Relaxed structures from a DFT study of Cd on In's site at the In core of the 30° Shockley partial in InP (F-43m)

They can include metastable forms and reference structures, such as a clean host or a free molecule. Learned potentials proposed many of the starting structures, and made any amorphous part.

The defect in the dipole's cell (CdIn287P288, charge +3), relaxed in r2SCAN:
576
Lattice="22.3452 -20.4671 0.9988 21.172 20.4671 -0.9253 0 0 16.707" pbc="T T T"
P 13.005 9.779 -0.394
P 27.512 9.788 -0.25
In 15.431 10.625 -0.279
In 29.908 10.645 -0.342
P 15.459 13.195 -0.27
P 17.894 6.389 -0.218
P 25.143 6.376 -0.175
In 20.31 7.229 -0.179
In 27.538 7.241 -0.229
P 20.282 9.784 -0.208
In 22.694 10.631 -0.2
P 22.696 13.187 -0.175
In 17.886 14.039 -0.19
In 25.102 14.038 -0.205
P 22.81 2.967 -0.081
In 17.968 3.837 -0.14
In 25.204 3.825 -0.095
P 17.952 16.604 -0.113
P 25.126 16.592 -0.131
In 20.383 17.469 -0.084
In 15.862 0.443 0.046
P 13.524 -0.478 0.143
P 27.801 -0.451 0.091
P 20.552 -0.428 0.061
In 22.955 0.417 0.062
In 30.165 0.458 0.131
P 18.3 -3.824 0.211
P 25.575 -3.845 0.227
In 20.706 -2.979 0.184
In 13.55 -3.031 0.292
In 27.988 -3.007 0.287
P 30.523 -7.248 0.413
P 32.977 -3.769 0.43
In 11.176 -6.559 0.476
In 32.94 -6.363 0.512
P 11.226 -4.046 0.489
P 8.739 -7.284 0.614
In 6.345 -3.007 0.728
In 35.438 -2.984 0.788
P 6.386 -0.445 0.861
In 4.053 0.467 0.973
P 35.686 -0.441 1.063
P 42.92 -0.436 1.063
In 40.527 0.43 1.111
P 4.404 3 1.23
In 6.859 3.826 1.299
P 6.919 6.382 1.421
In 35.953 3.959 1.46
P 35.99 6.488 1.53
P 9.971 -0.635 1.627
In 9.358 7.189 1.624
Cd 33.546 0.671 1.653
P 11.892 2.919 1.72
P 33.572 3.157 1.713
In 31.141 7.309 1.728
P 31.133 9.845 1.737
In 11.792 10.645 1.677
P 14.244 6.378 1.773
P 16.651 9.786 1.82
In 26.306 10.636 1.846
In 14.303 3.821 1.853
In 28.792 3.859 1.926
P 21.525 6.379 1.918
P 28.761 6.406 1.853
In 16.667 7.226 1.858
In 23.931 7.229 1.912
P 23.902 9.783 1.887
In 19.071 10.63 1.877
P 19.089 13.191 1.899
P 26.303 13.188 1.87
In 21.505 14.043 1.921
P 19.186 2.977 1.971
P 26.42 2.967 1.999
In 21.594 3.825 1.996
P 21.561 16.603 1.999
In 23.975 17.469 1.982
In 12.242 0.408 2.145
In 21.943 -16.615 2.22
P 16.957 -0.423 2.195
P 24.185 -0.443 2.158
P 31.401 -0.436 2.221
In 19.357 0.43 2.155
In 26.573 0.417 2.157
P 19.526 -17.482 2.254
P 22.005 -14.059 2.318
In 24.425 -13.212 2.333
In 21.998 -6.387 2.347
P 21.932 -3.833 2.278
In 17.106 -2.974 2.304
In 24.341 -2.996 2.298
In 17.227 -13.156 2.373
P 24.443 -10.653 2.371
P 17.21 -10.613 2.413
In 19.621 -9.776 2.368
In 26.864 -9.817 2.424
P 26.854 -7.255 2.4
P 19.587 -7.225 2.357
In 14.755 -6.392 2.442
P 29.238 -3.854 2.395
P 14.712 -3.839 2.407
In 29.274 -6.42 2.481
In 9.96 -3.099 2.471
In 31.648 -2.975 2.453
P 31.724 -10.7 2.573
In 12.375 -9.797 2.558
P 12.358 -7.255 2.602
P 34.159 -7.24 2.62
In 7.532 -6.434 2.71
In 36.592 -6.422 2.812
P 7.557 -3.885 2.767
In 7.816 0.427 2.794
P 36.648 -3.851 2.881
In 39.092 -3.009 2.977
P 2.958 -0.439 3.078
In 0.574 0.437 3.119
P 39.293 -0.446 3.179
In 36.928 0.466 3.151
P 8.133 2.925 3.372
P 37.108 3.006 3.508
In 34.779 7.295 3.637
In 10.592 3.716 3.748
P 10.583 6.301 3.735
In 32.337 3.977 3.773
P 32.359 6.5 3.807
In 12.999 7.199 3.844
P 13.005 9.776 3.783
In 29.921 10.671 3.835
In 27.544 7.252 3.943
P 27.523 9.801 3.927
In 15.429 10.623 3.899
P 15.456 13.192 3.908
P 15.529 2.97 3.979
P 30.008 3.004 4.018
In 17.953 3.819 4.042
P 17.887 6.376 3.96
P 25.15 6.383 4.001
In 20.304 7.225 3.999
P 20.284 9.783 3.969
In 22.696 10.636 3.976
P 22.711 13.195 4.001
In 17.882 14.034 3.987
In 25.121 14.055 3.971
P 25.185 16.616 4.045
P 22.818 2.971 4.094
In 25.209 3.831 4.077
P 17.942 16.598 4.063
In 20.368 17.461 4.094
P 20.594 -0.434 4.234
In 15.666 0.427 4.245
In 22.984 0.422 4.237
In 30.123 0.46 4.22
P 23.127 -17.475 4.306
In 25.553 -16.615 4.324
P 27.771 -0.455 4.277
In 18.348 -16.6 4.35
P 25.625 -14.059 4.426
P 18.397 -14.046 4.448
In 20.811 -13.194 4.413
P 23.209 -7.239 4.443
In 18.381 -6.385 4.449
P 18.322 -3.833 4.386
P 25.57 -3.847 4.405
In 20.723 -2.985 4.362
P 13.225 -0.432 4.37
In 28.052 -13.221 4.501
P 28.085 -10.657 4.524
P 20.816 -10.639 4.454
In 16.007 -9.782 4.513
In 23.232 -9.796 4.456
P 15.977 -7.236 4.513
In 25.627 -6.407 4.477
In 13.477 -2.981 4.473
In 27.985 -3.011 4.453
P 13.603 -10.639 4.61
In 30.512 -9.824 4.642
P 30.521 -7.246 4.588
P 32.961 -3.775 4.584
In 32.94 -6.37 4.682
In 11.113 -6.346 4.664
P 11.057 -3.76 4.682
P 8.733 -7.249 4.792
In 6.431 -3 4.897
In 35.411 -3.016 4.959
P 6.724 -0.44 4.987
In 4.279 0.426 5.119
P 42.864 -0.444 5.247
P 35.696 -0.436 5.254
In 40.488 0.442 5.285
P 4.44 2.979 5.396
In 6.882 3.81 5.456
In 35.988 3.939 5.619
P 6.93 6.372 5.584
P 35.98 6.469 5.713
In 33.537 0.68 5.773
In 9.362 7.19 5.793
P 11.843 2.885 5.928
P 33.564 3.163 5.874
In 31.136 7.31 5.901
P 31.132 9.845 5.912
In 11.793 10.647 5.852
In 14.275 3.791 6.042
P 14.231 6.356 5.955
P 28.757 6.409 6.031
In 16.656 7.213 6.035
P 16.647 9.777 5.996
In 26.304 10.631 6.021
P 19.192 2.977 6.144
In 28.787 3.864 6.091
P 21.526 6.378 6.093
In 23.931 7.228 6.086
P 23.9 9.78 6.063
In 19.068 10.626 6.053
P 19.09 13.189 6.073
P 26.297 13.181 6.052
In 21.507 14.043 6.093
In 23.98 17.478 6.141
P 26.417 2.97 6.177
In 21.597 3.826 6.169
P 21.566 16.604 6.167
P 16.975 -0.432 6.293
In 19.368 0.428 6.292
In 26.564 0.422 6.346
P 19.517 -17.475 6.429
In 21.935 -16.608 6.399
P 24.179 -0.443 6.351
P 31.393 -0.434 6.359
P 22.001 -14.054 6.495
In 17.222 -13.166 6.549
In 24.419 -13.2 6.511
P 24.443 -10.643 6.548
In 19.618 -9.78 6.548
P 19.584 -7.228 6.542
In 21.997 -6.39 6.528
P 14.712 -3.849 6.533
P 21.932 -3.835 6.465
In 17.104 -2.982 6.461
In 24.341 -2.996 6.478
P 17.206 -10.621 6.598
In 26.866 -9.809 6.603
P 26.859 -7.245 6.577
In 14.76 -6.4 6.599
P 29.247 -3.838 6.569
In 31.672 -3.005 6.63
In 12.107 0.402 6.565
P 31.726 -10.699 6.747
In 12.374 -9.804 6.688
P 12.36 -7.263 6.69
In 29.281 -6.412 6.657
P 34.158 -7.237 6.795
In 7.526 -6.447 6.902
In 9.926 -3.098 6.911
In 36.591 -6.421 6.987
P 7.527 -3.902 6.989
P 36.643 -3.843 7.054
In 39.094 -3.015 7.154
P 2.982 -0.426 7.171
In 0.587 0.438 7.245
In 7.679 0.444 7.219
P 39.288 -0.45 7.365
In 36.941 0.483 7.379
P 8.09 2.962 7.573
P 9.931 -0.626 7.736
P 37.108 3.016 7.694
In 34.776 7.322 7.814
In 10.561 3.737 7.944
P 10.574 6.316 7.913
In 32.325 3.97 7.981
P 32.365 6.492 7.976
In 12.996 7.203 8.02
P 13.005 9.78 7.959
In 29.907 10.646 8.015
P 17.895 6.388 8.135
In 27.535 7.243 8.123
P 20.282 9.784 8.145
P 27.511 9.789 8.105
In 15.431 10.626 8.074
P 15.459 13.198 8.083
In 25.102 14.038 8.148
P 15.558 2.975 8.153
P 29.999 3.011 8.193
In 17.968 3.836 8.214
P 25.141 6.378 8.18
In 20.31 7.229 8.174
In 22.694 10.631 8.153
P 22.697 13.186 8.178
In 17.888 14.038 8.162
P 17.953 16.604 8.239
P 25.127 16.592 8.222
P 22.809 2.968 8.273
In 25.202 3.828 8.256
In 20.385 17.469 8.269
P 27.8 -0.454 8.446
P 20.55 -0.428 8.417
In 15.862 0.443 8.4
In 22.952 0.417 8.419
In 30.146 0.479 8.42
P 23.134 -17.476 8.473
In 18.356 -16.596 8.532
In 25.563 -16.616 8.483
In 20.706 -2.98 8.539
P 13.524 -0.478 8.497
P 25.629 -14.06 8.591
P 18.396 -14.046 8.626
In 20.812 -13.194 8.592
P 20.819 -10.639 8.632
In 23.235 -9.796 8.635
P 23.215 -7.239 8.62
In 18.368 -6.379 8.627
P 18.3 -3.825 8.565
P 25.578 -3.843 8.581
In 13.549 -3.031 8.646
In 27.993 -3.012 8.634
In 28.059 -13.232 8.668
P 28.087 -10.665 8.698
In 15.993 -9.773 8.691
P 15.958 -7.224 8.694
In 25.632 -6.404 8.654
P 13.577 -10.604 8.786
In 30.513 -9.828 8.818
P 30.521 -7.247 8.765
In 11.175 -6.559 8.831
P 11.226 -4.047 8.843
P 32.964 -3.777 8.771
In 32.941 -6.378 8.862
P 8.738 -7.284 8.97
In 6.345 -3.006 9.082
In 35.415 -3.022 9.142
P 6.387 -0.444 9.214
In 4.055 0.468 9.325
P 35.686 -0.44 9.446
P 42.913 -0.434 9.416
In 40.521 0.437 9.461
P 4.405 3.001 9.583
In 6.86 3.827 9.652
In 35.988 3.95 9.805
P 6.919 6.383 9.774
P 35.98 6.476 9.883
P 9.971 -0.635 9.98
In 33.543 0.682 10.005
In 9.359 7.19 9.977
In 11.793 10.644 10.031
P 11.893 2.919 10.074
P 33.567 3.165 10.067
P 14.244 6.379 10.127
In 31.141 7.3 10.081
P 31.135 9.836 10.09
In 14.303 3.821 10.207
P 28.759 6.408 10.208
In 16.667 7.225 10.211
P 16.652 9.786 10.172
P 23.901 9.783 10.241
In 19.072 10.629 10.23
In 26.304 10.636 10.2
P 26.302 13.188 10.224
P 19.186 2.977 10.325
In 28.785 3.865 10.282
P 21.523 6.379 10.272
In 23.928 7.23 10.266
P 19.09 13.191 10.252
In 21.506 14.043 10.274
In 23.977 17.469 10.335
P 26.418 2.968 10.353
In 21.593 3.826 10.35
P 21.563 16.602 10.351
P 16.955 -0.424 10.55
P 24.191 -0.442 10.514
P 31.394 -0.436 10.55
In 12.242 0.408 10.498
In 19.355 0.429 10.51
In 26.578 0.421 10.516
P 19.524 -17.477 10.607
In 21.944 -16.612 10.573
P 21.934 -3.833 10.632
P 22.005 -14.057 10.672
In 17.225 -13.163 10.726
In 24.425 -13.209 10.686
P 24.445 -10.649 10.725
In 19.619 -9.779 10.721
P 19.586 -7.228 10.711
In 21.998 -6.388 10.701
In 17.105 -2.975 10.658
In 24.343 -2.996 10.653
P 17.206 -10.62 10.766
In 26.867 -9.812 10.778
P 26.859 -7.247 10.754
In 14.754 -6.394 10.796
In 29.281 -6.414 10.837
P 14.711 -3.841 10.76
P 29.247 -3.839 10.751
In 9.96 -3.098 10.824
In 31.672 -3.011 10.818
P 31.724 -10.699 10.927
In 12.375 -9.802 10.91
P 12.357 -7.259 10.955
P 34.16 -7.24 10.975
In 7.53 -6.432 11.064
P 7.556 -3.883 11.121
In 7.817 0.428 11.148
In 36.594 -6.423 11.165
P 36.646 -3.845 11.234
In 39.096 -3.014 11.329
P 2.961 -0.439 11.428
P 39.291 -0.448 11.53
In 0.578 0.439 11.468
In 36.945 0.491 11.569
P 8.133 2.925 11.726
P 37.108 3.026 11.876
In 34.784 7.29 11.999
In 10.592 3.716 12.101
P 10.583 6.301 12.088
P 13.005 9.776 12.138
In 32.324 3.963 12.185
P 32.365 6.484 12.156
In 13 7.199 12.197
In 29.92 10.671 12.186
P 15.528 2.97 12.333
P 17.887 6.377 12.313
In 27.542 7.252 12.301
P 20.283 9.784 12.323
P 27.522 9.801 12.28
In 15.429 10.622 12.251
In 22.695 10.637 12.331
P 15.457 13.192 12.26
In 17.883 14.033 12.34
In 25.12 14.056 12.325
P 22.818 2.971 12.448
P 29.997 3.004 12.376
In 17.952 3.819 12.396
In 25.209 3.833 12.435
P 25.148 6.383 12.355
In 20.303 7.225 12.353
P 22.711 13.196 12.355
P 17.943 16.597 12.415
P 25.184 16.616 12.399
In 20.37 17.46 12.446
P 27.795 -0.455 12.626
P 20.595 -0.434 12.587
In 15.665 0.426 12.599
In 22.985 0.422 12.591
In 30.144 0.473 12.621
P 23.127 -17.474 12.659
In 18.358 -16.592 12.709
In 25.554 -16.613 12.676
P 18.322 -3.835 12.739
In 20.722 -2.986 12.715
P 13.225 -0.433 12.723
P 25.626 -14.058 12.778
P 18.395 -14.041 12.804
In 20.812 -13.191 12.767
P 20.816 -10.637 12.808
In 23.234 -9.794 12.81
P 23.212 -7.237 12.796
In 18.381 -6.386 12.803
In 25.63 -6.405 12.832
P 25.575 -3.843 12.759
In 13.476 -2.981 12.827
In 27.991 -3.012 12.818
In 28.053 -13.219 12.854
P 28.085 -10.656 12.877
In 16.006 -9.785 12.868
P 15.976 -7.239 12.866
P 30.523 -7.243 12.944
P 13.602 -10.645 12.963
In 30.513 -9.823 12.996
In 32.943 -6.375 13.042
In 11.112 -6.347 13.016
P 11.057 -3.761 13.035
P 32.969 -3.775 12.953
P 8.732 -7.25 13.144
In 6.43 -2.999 13.251
In 35.421 -3.014 13.324
P 6.724 -0.44 13.341
In 4.279 0.426 13.472
P 35.696 -0.436 13.632
P 42.872 -0.445 13.594
In 40.502 0.445 13.637
P 4.44 2.98 13.749
In 6.882 3.81 13.81
P 6.93 6.372 13.937
In 35.989 3.944 14.004
P 35.981 6.474 14.077
In 9.362 7.19 14.146
In 33.557 0.683 14.238
In 11.792 10.648 14.207
P 11.842 2.885 14.281
P 33.568 3.168 14.264
P 14.231 6.355 14.308
In 31.135 7.308 14.254
P 16.647 9.777 14.349
P 31.132 9.843 14.259
In 14.274 3.791 14.396
P 21.525 6.379 14.446
P 28.758 6.404 14.384
In 16.656 7.214 14.388
In 23.931 7.228 14.441
P 23.9 9.781 14.416
In 19.067 10.626 14.407
In 26.303 10.631 14.375
P 19.089 13.189 14.428
P 26.296 13.181 14.405
In 21.506 14.044 14.447
P 19.192 2.977 14.497
P 26.418 2.968 14.53
In 21.597 3.826 14.523
In 28.789 3.859 14.472
P 21.565 16.604 14.521
In 23.979 17.478 14.495
P 16.974 -0.432 14.646
In 19.368 0.429 14.645
P 24.186 -0.442 14.699
P 31.395 -0.434 14.739
In 26.575 0.42 14.701
P 19.518 -17.472 14.786
In 21.937 -16.607 14.753
P 22.003 -14.052 14.848
P 21.932 -3.834 14.817
In 17.104 -2.982 14.814
In 24.341 -2.996 14.832
In 17.223 -13.164 14.909
In 24.421 -13.199 14.864
P 24.444 -10.642 14.901
In 19.619 -9.779 14.903
P 19.585 -7.227 14.896
P 26.86 -7.245 14.931
In 21.997 -6.389 14.881
P 14.712 -3.849 14.886
P 29.251 -3.837 14.931
In 12.106 0.402 14.919
P 17.206 -10.619 14.953
In 12.374 -9.805 15.042
In 26.867 -9.808 14.958
P 12.36 -7.264 15.042
In 14.76 -6.4 14.952
In 29.282 -6.41 15.016
In 31.679 -3.006 15.006
P 31.726 -10.699 15.101
P 34.158 -7.238 15.154
In 7.525 -6.447 15.254
In 36.593 -6.423 15.341
P 7.527 -3.902 15.342
In 9.926 -3.098 15.264
P 36.649 -3.852 15.411
In 39.095 -3.013 15.508
P 2.983 -0.426 15.524
In 0.589 0.438 15.598
In 7.677 0.444 15.573
P 39.314 -0.451 15.708
In 36.964 0.469 15.775
P 8.089 2.962 15.927
P 9.93 -0.626 16.09
P 37.112 3.013 16.066
In 34.771 7.327 16.179
In 10.56 3.736 16.297
P 10.574 6.315 16.266
P 32.358 6.506 16.326
In 32.336 3.983 16.393
In 12.996 7.203 16.374
P 15.558 2.975 16.506
P 30.009 2.996 16.553
P 23.134 -17.476 16.827
In 25.562 -16.617 16.836
In 18.35 -16.597 16.892
P 25.629 -14.061 16.945
In 20.814 -13.193 16.946
P 18.401 -14.045 16.983
In 28.06 -13.232 17.021
P 20.82 -10.639 16.986
In 15.993 -9.77 17.046
In 23.235 -9.796 16.989
P 15.959 -7.221 17.047
P 23.214 -7.239 16.973
In 18.369 -6.377 16.981
In 25.63 -6.404 17.008
P 28.087 -10.665 17.051
P 13.578 -10.598 17.14
In 30.513 -9.827 17.171
